Calculated properties

BaCa$_4$Bi$_2$O$_2$ (space group Pmm2, no. 25)
functional: MS1
remark: doubtful: the cell and its end members may not have kept one structure
mixing energy relative to Ba$_5$Bi$_2$O$_2$ and Ca$_5$Bi$_2$O$_2$ in the P4/mmm structure: 45.07 meV/atom